Calculated properties

## Ta3W2Fe (P4/mmm), Cu substituting for Fe, 1 in 4
PET-OMat-S (machine-learned potential) results
ΔE$_{sub}$: 0.84 eV

## CoRh$_7$W (Fmm2, orthorhombic)
MACE-MPA-0 (machine-learned potential) results
volume per atom: 14.1 Å3/atom

## Mg$_2$Pb$_4$SSn$_2$Te$_7$ (P1, triclinic)
HSE06 hybrid DFT results
volume per atom: 31.3 Å3/atom

## ordered Ba$_{0.5}$Ca$_{0.5}$ (R$\bar{3}$m, rhombohedral)
DFT-LDA results
electronic DOS in a window of about ±0.4 eV centered on the Fermi energy: 1.532 states/eV per atom

## (1 0 0)-oriented AuBaMg$_2$Pt surface (I4mm, tetragonal), 8.7 Å slab
HSE06 hybrid DFT results
computed band gap E$_g$: 0.00 eV

## In2PBi (I-42d), (110) surface, 4.5 Å film
evGW0@r2SCAN results
computed minimum vertical band gap: 2.953 eV

## Co$_3$Sc$_2$Zr (P4/mmm, tetragonal), Sc-site Hf, site fraction 1/8
HSEsol results
electronic DOS in a window of about ±0.4 eV centered on the Fermi energy: 0.358 states/eV per atom
spin polarisation in the vicinity of the Fermi level: 26.26 %
net spin magnetization integrated over the cell: 6.311 μ_B
maximum atom-resolved spin moment: 1.511 μ_B

## Sc4PdGa3 (Pmm2), neutral Ga vacancy (site 1 of 3), 32-atom cell, from the pure elements
DFT (PBEsol) results
E$_{form}$: 2.08 eV